At the DFT (LDA) level, a (112̄0) slab of rhombohedral In₂PAs (R3m) (8.5 Å film) shows an ionization potential of 5.15 eV. According to DFT-PBE, a (110) slab of cubic Cs₂NaScF₆ (Fm3̄m) (6.1 Å film) has an ionization potential of 7.31 eV. At the DFT (LDA) level, the (10-10) surface of wurtzite AlN (P63mc) (10.8 Å film) shows an ionization potential of 5.93 eV. When AlN (P63mc) is measured, the ionisation energy is 9.5 eV (air-exposed epitaxial film, unchanged after sputter and anneal, synchrotron ARUPS). At the HSE06@PBE level, the (110) surface of CsCl-type CsI (Pm-3m) (6.6 Å film) shows an ionization potential of 5.68 eV. In the lab, CsI (Pm-3m) shows an ionisation energy of 6.45 eV (photoelectric threshold). According to DFT-PBEsol, the (11-20) surface of AlGaN2 (P3m1) (4.7 Å film) has an ionization potential of 5.51 eV. According to DFT (LDA), a (001) slab of monoclinic KSbS₂ (C2/c) (11.7 Å film) has an ionization potential of 4.83 eV. At the hybrid DFT (HSE06) level, a nanosheet of Hf₃Se₅S shows an ionization potential of 6.21 eV. According to DFT-PBE, a (010) slab of monoclinic Sb₂SeTe₂ (Pm) (10.5 Å film) has an ionization potential of 4.86 eV.